* CaMg2Pd9 (P4/mmm, tetragonal), Pb-for-Mg substitution, sublattice concentration 1/4: GGA-PBEsol density of states within about 0.4 eV of the Fermi level 0.801 states/eV per atom
* Ni4Cu3 (I4/mmm, tetragonal), neutral vacant Ni site (site 2 of 2), 35-atom supercell: r²SCAN density of states within about 0.4 eV of the Fermi level 0.858 states/eV per atom, spin polarisation near the Fermi level -61.17 %, net spin moment of the cell 11.65 μB, largest spin moment on one atom 0.696 μB
* HfZr3SeTe7 (Pm, monoclinic): N12 density of states within about 0.4 eV of the Fermi level 0.300 states/eV per atom
* Mg9In2Sn (P4/mmm, tetragonal), neutral vacant In site, 24-atom supercell: GGA-PBEsol density of states within about 0.4 eV of the Fermi level 0.399 states/eV per atom